| Compound | Space group | System | Theory | Remark | Result |
|---|---|---|---|---|---|
| ZrPtAl intermetallic | No. 189 | r2SCAN lattice parameters and atomic positions | DFT-PBEsol | - | (ρ₀λ)_a, constant mean free path 26.4 ×10⁻¹⁶ Ω m²; ρ₀λ product along c (constant mean free path approximation) 9.42 ×10⁻¹⁶ Ω m²; resistivity scaling figure of merit ρλ (constant-λ approximation, from orientation-averaged σ) 16.5 ×10⁻¹⁶ Ω m² |
| clean molybdenum (110) versus OH-terminated amorphous SiO2 (4.1 OH/nm²) | - | initial uptake of Mo(CO)6 after the inhibitor benzenethiol (100 Pa; a layer with a one-molecule gap in each cell wherever it stays), precursor partial pressure 10 Pa | transition-state theory on r2SCAN+rVV10 (no better than guessing on published processes) | this method missed its lab check on sticking probabilities; first steps on ideal surfaces, not a film's selectivity; one patch of a glass that a learned potential made; the slab has a lower form; this approach missed its lab check on selectivity; uptake on Mo(110) may be too high | decadic logarithm of the uptake rate ratio r(Mo(110))/r(SiO2) at 150 °C 9.9; decadic logarithm of the uptake rate ratio r(Mo(110))/r(SiO2) at 250 °C 8.8; decadic logarithm of the uptake rate ratio r(Mo(110))/r(SiO2) at 350 °C 8.1 |
| hydroxylated (-111) surface of monoclinic ZrO2 with 4.5 bridging OH groups per nm² | - | Cl atom (in Cl3Hf; bonded to Hf) of the adsorbed product of the step O-H* + HfCl4 → O-HfCl3* + HCl, adsorbed at a surface density of 0.75 × 10¹⁴ per cm² | HSE06 ΔSCF on r2SCAN+rVV10 geometries | its lab check passed, but had no case like this; the product may have lower forms | Cl 2p3/2 core-level binding energy (CLBE, from the surface's pre-adsorption vacuum level, aligned to one measured peak) 203.20 eV |
| a free-standing (001) film of 10 cation layers cut from rutile (P42/mnm) TiO2 | - | 2×2 cell, with 2 H2O taken up on each face per 84 Å² cell | one-shot HSE06 on r2SCAN+rVV10 orbitals and geometries | not checked against measurements; these methods wrongly put other TiO2 phases below rutile | ΔE vs. bulk rutile (P42/mnm) + free H2O at 0 K 212.0 meV per cation |
| chlorinated α-Al2O3(0001), with 5.1 terminal Cl and 5.1 bridging OH per nm² | - | surface O atom (bonded to H and 3 Al; 2.6 Å below the surface's top heavy atom; one of 7 alike) | r2SCAN ΔSCF on r2SCAN+rVV10 geometries | its lab check passed, but had no case like this | O 1s core-electron binding energy (CEBE) relative to vacuum after calibration to a single measured line 540.58 eV; O 1s relative binding energy (substrate line set to zero) 2.45 eV; initial-state component of the O 1s binding energy shift with respect to the substrate line 1.94 eV; final-state contribution to the O 1s core-level shift relative to the substrate peak 0.51 eV |
| In2O3 (bixbyite), (111) surface, no adsorbates | - | ligand transfer O* + Hacac → O-H* + acac*, which hands acac to a top In atom (originally bonded to 5 O), in-plane supercell area: 1.78 nm2 | HSE06-D3(BJ)//r2SCAN+rVV10 | not checked against measurements | forward activation barrier starting from the adsorbed reactant 0.25 eV; energy of the TS referenced to the separated reactants -1.15 eV; activation barrier in the reverse direction 0.68 eV; overall energy barrier (largest energy rise from any state to any later state) 0.25 eV |
| monoclinic hafnium oxide | - | titanium–vacancy pair moving on the hafnium sublattice, path: the lowest for long-range travel along one line, charge -4 | hybrid DFT (HSE06) | not checked against measurements | activation barrier for hopping 2.39 eV |
| reaction Se(NH2)(g) → Se(g) + NH2(g) | - | - | ωB97M-V//ωB97X-D3(BJ) | not checked against measurements | bond dissociation energy (BDE) at 0 K 2.75 eV |
| the reaction TiI4* + Si* → TiI3* + SiI* on Si-terminated C54-TiSi2(111) precovered with 8.8 Si per nm² | - | 1.36 nm² cell | RPBE//rev-vdW-DF2 | - | reaction barrier referenced to the separately adsorbed reactants 0.75 eV; coverage-induced shift of the transition-state energy from its clean-surface value, both relative to the gas phase 1.04 eV |
| gas-phase dissociative ionization e⁻ + CH3C≡CH → C2H + CH3⁺ + 2 e⁻ | - | parent molecule: propyne | r2SCAN-D4//ωB97X-D3(BJ) | - | 0 K thermochemical threshold energy 15.34 eV |
| silicon (100)-(2×1) with a single fluorine on each dimer atom | - | etch step F2(g) → F (on a further Si) + F (on its neighbour Si and a further Si), with the surface's Si-Si parted (the first reaction of F2 near the Ge-Si back bond of (*Si)2GeF2; once the site has reacted with 1 F2; Ge in place of the reacting Si atom), in-plane supercell area: 1.18 nm2 | r2SCAN+rVV10 | not checked against measurements | adsorption energy of the reactant in the initial state, negative when bound -0.18 eV; reaction energy from the separated reactants to the product -5.68 eV |
| regular Hf-O bond near the a-HfO2/a-In2O3 interface | - | 1.5 Å into the amorphous HfO2 from interface 2, total charge 0, reaction: Hf-O + H2O → Hf-OH + H-O | HISS | one path at one site in one model; the bonds that change differ from those named; not checked against measurements | forward energy barrier 0.96 eV; energy of the transition state relative to the final state 0.30 eV; ΔE_rxn 0.66 eV |
| gallium nitride | - | rhenium incorporated on the gallium sublattice (Re_Ga), total spin moment of 0 μB in the +4 charge state and 1 μB in the +3 charge state | HISS | an unsure charge correction | mass-weighted displacement ΔQ between charge states +4 and +3 1.51 amu^½ Å; largest atom displacement on changing charge state, +4/+3 0.07 Å |
| gaseous [V(NMe2)4]2 | - | - | PBE0-D3(BJ) | a ground state's spin is unsure | d_V-N (central atom-ligand bond) 1.860 Å; IAO charge on the central V 1.28 e; QTAIM charge on the central V 1.95 e; central atom–central atom distance 6.230 Å |
| the aqueous equilibrium [TaO(OH)3(H2O)2] + C4H7NO4 ⇌ [Ta(C4H5NO4)(OH)3] + 3 H2O | - | ligand, in any protonation state: L-aspartate | ωB97M-V/SMD//B3LYP-D4 with 12 explicit outer waters plus a DLPNO-CCSD(T) correction found without them | not checked against measurements, and ωB97M-V/SMD's mean absolute error on binding constants is 1.8 log units | logarithm of the equilibrium constant (log_10 K) at 25 °C 0.4 |
| interstitial fluorine at the coincidence boundary between RuAl(110) and the Ta-terminated (0001) surface of WC-type TaN | - | solute at its lowest-energy site, one per 1.51 nm², with TaN strained 1.6% and -0.5% to fit a 6:10 surface-cell match at 24.7° rotation | DFT (r2SCAN) | an idealized interface, with no sites tried inside the TaN | closest F-Ta separation at the solute atom 2.00 Å; closest F-Al separation at the solute atom 2.37 Å; closest F-N separation at the solute atom 2.51 Å; Bader charge of the F solute -0.84 e; F solute Voronoi volume 10.9 Å3 |
| V_O near the a-HfO2/a-InGaZnO4 interface | - | 0.0 Å deep in a-HfO2, measured from interface 1 | TASK | one site in one model; one charge is only metastable; includes a wider rearrangement of the stack; a lower structure may be missing; the same calculation in HSE06 missed its lab check | thermodynamic transition level ε(+2/+1) relative to the valence band maximum of amorphous InGaZnO4 3.26 eV; thermodynamic transition level ε(+2/0) relative to the valence band maximum of amorphous InGaZnO4 2.63 eV |
| 4H-SiC/SiO2 heterostructure formed on the polar faces | - | added C atom (bonded to 1 C at 1.36 Å and 2 Si at 1.78 Å; 6.1 Å into the 4H-SiC from the interface at the C face (000-1) of 4H-SiC) at interstitial C (charge 0; spin moment 2 μB; 6.1 Å into the 4H-SiC from the interface at the C face (000-1) of 4H-SiC) in a stack | PBEsol ΔSCF on HSE06 geometries | atoms' shifts narrowly missed their lab check; one small model of the interface | initial-state part of ΔE_B(C 1s) w.r.t. the mean E_B of interior sites in 4H-SiC with the defect absent -0.34 eV; final-state contribution to the C 1s core-level shift relative to the mean line inside defect-free 4H-SiC -0.08 eV |
| adlayer of TiCp on Al-terminated γ-TiAl(110) | - | periodic surface cell of 1.37 square nanometres | optB88-vdW//rev-vdW-DF2 | not checked against measurements; the program warned about an electronic state | E_f per adsorbate at 1.5 nm⁻² (average, referenced to Ti(s), CH4(g) and H2(g)) 3.68 eV |
| trigonal lithium niobate | - | ruthenium incorporated on the niobium sublattice (Ru_Nb) | r2SCAN with HSE06 band edges | less sure for a partly filled d or f shell; a charge may not be stable; the host's gap is unsure | (3+/2+) defect level above the top of the valence band 1.25 eV; (3+/2+) defect level below the bottom of the conduction band 3.78 eV; (2+/+) defect level above the top of the valence band 1.47 eV; (2+/+) defect level below the bottom of the conduction band 3.56 eV |
| gaseous CuO | - | - | PBE0-D3(BJ) | - | copper-oxygen bond length (central atom to ligand atom) 1.724 Å; intrinsic atomic orbital (IAO) charge on the central Cu 0.66 e; Bader charge of the central Cu atom 0.60 e |
| amorphous oxide with a metal composition of In:Ga:Zn = 10:1:1 | - | Ga atom (bonded to 4 O; to 5 O without the defect; 3.60 Å from the defect) at interstitial H (charge -1; as a hydroxyl; nearest metals Ga at 2.4 Å, In at 2.4 Å, Zn at 2.6 Å, In at 2.8 Å and In at 3.1 Å) | DFT (r2SCAN) | not checked against measurements; a learned potential made the glass; metals trap two of the electrons, and in HSE06 such forms are almost never as stable as charge +1; includes a lasting rearrangement of the glass; without the cell's charged background, about 0.2 eV higher per unit of positive charge; with the core hole its sign may differ | initial-state Ga 1s core-level binding energy shift relative to the Ga average in the defect-free film 0.28 eV; Ga 1s BE shift (initial state only, same atom, defective minus pristine) 0.40 eV |
| reaction WOCl4(g) + 5/3 Si3H8(g) → WSi2(s) + 2 SiCl2(g) + SiO(g) + 20/3 H2(g) | - | - | r2SCAN+rVV10//rev-vdW-DF2 | this method missed its lab check, putting depositions too far uphill | reaction energy from total electronic energies 1.47 eV; reaction free energy ΔG(T = 200 °C, p_i = 1 bar for each gas) -2.76 eV; reaction free energy ΔG(T = 300 °C, p_i = 1 bar for each gas) -3.55 eV; reaction free energy ΔG(T = 400 °C, p_i = 1 bar for each gas) -4.35 eV |
| Al/Co-terminated CoAl(110) with adsorbed CH3CHCH2 | - | - | rev-vdW-DF2 | - | adsorption-induced change in zero-point energy 0 eV; q_ads (Bader) -0.57 e; work-function difference between the surface with and without the adsorbate, one adsorbate per 0.91 nm² -0.61 eV; highest harmonic wavenumber of the adsorbate 3003 cm-1 |
| amorphous oxide with a metal composition of In:Ga:Zn = 3:1:1 | - | In atom (bonded to 6 O; to 5 O without the defect; 3.37 Å from the defect) at an O vacancy (charge 0; the missing O was bonded to 3 In and 1 Ga; nearest metals Ga at 1.6 Å, In at 1.8 Å, In at 2.4 Å, In at 2.7 Å and In at 3.4 Å) | LAK on r2SCAN geometries | such values missed their lab check, which had only other elements; a learned potential made the glass | ¹¹⁵In quadrupolar coupling constant C_Q 200 MHz |
| the second transition state in the aqueous cleavage of the Si-O bond of SiF3-OSi(OH)3 (a cluster model of SiO2) by two HF | - | 3 further explicit waters, etchant at 1 mol/L, its parts already together, associative path; at this point: Si-F forms and H transfer | ωB97M-V/SMD//B3LYP-D4 | - | Si(central)–O(leaving) Wiberg index 0.60; IAO partial charge of the central Si 2.02 e; IAO charge on the leaving O -1.03 e; WBI(Si–F, forming) 0.19 |
| borophosphosilicate glass with three B and two P to 14 Si (modelled as Si28B6P4O75) | - | one H2 molecule, at one cell's bottleneck, in a ring of 7 Si, 1 B, 3 P and 11 O atoms, centred 2.42 Å from the nearest atom of the undisturbed glass, closest contact H to O 2.25 Å, at the transition state | r2SCAN+rVV10 | the glass is a bond-switching model | net AIM charge on the molecule 0.00 e; bond distance within the molecule 0.744 Å; maximum host-atom displacement 0.27 Å; strain energy E_strain of the host glass 0.06 eV |
| amorphous oxide of Ga and Zn in the atomic ratio 5:1 | - | O atom (bonded to 3 Ga; 2.98 Å from the defect) at interstitial H (charge -1; as a hydroxyl; nearest metals Ga at 2.3 Å, Zn at 2.4 Å, Ga at 2.5 Å, Ga at 2.6 Å and Ga at 2.7 Å) | HSE06 on r2SCAN geometries | such values missed their lab check; a learned potential made the glass; metals trap two of the electrons, and in HSE06 such forms are almost never as stable as charge +1; includes a lasting rearrangement of the glass | ¹⁷O quadrupole coupling C_Q (eQV_zz/h) 3.97 MHz |
| isolated neutral Zr–La diatomic system | - | most stable electronic state found, E = 0 for the dissociated atoms | scalar-relativistic LDA | not checked against measurements | interaction energy ΔE_int at 2.4 Å -4.392 eV |
| a-InGaZnO4 | - | O atom (bonded to 2 In and 1 Ga at 1.93 to 2.18 Å), quenched sample no. 7, free of defects | DFT (r2SCAN) | such values missed their lab check; a learned potential made the glass | ¹⁷O quadrupole coupling C_Q (eQV_zz/h) 4.33 MHz; quadrupolar asymmetry parameter η_Q 0.14 |
| tungsten in place of an ruthenium atom in amorphous Ru50Ta50 | - | average over sites | DFT (r2SCAN) | not checked against measurements; a learned potential made the glass; some hops don't start from their lowest state; only 2 sites gave a value; sites were chosen for an easy hop of the host's atom | binding energy of the solute–V_Ru pair at neighbouring sites (positive = bound) -0.21 eV; E_m (hop into adjacent Ru vacancy) 0.55 eV |
| a-Si3N4 with 4.3 NH2/nm² and 4.3 NH/nm² | - | methoxytrimethylsilane adsorbed, 1.16 nm² periodic slab model | transition-state theory on r2SCAN+rVV10 | not checked against measurements; one patch of a glass that a learned potential made; the slab has a lower form | Arrhenius E_a for molecular desorption at 250 °C 0.60 eV; log10 of the prefactor of molecular desorption in s⁻¹ at 250 °C 17.4; log10 of the molecular desorption rate constant in s⁻¹ at 150 °C 10.2; log10 of the molecular desorption rate constant in s⁻¹ at 250 °C 11.6; log10 of the molecular desorption rate constant in s⁻¹ at 350 °C 12.5; log10 of the molecular desorption rate constant in s⁻¹ at 450 °C 13.1 |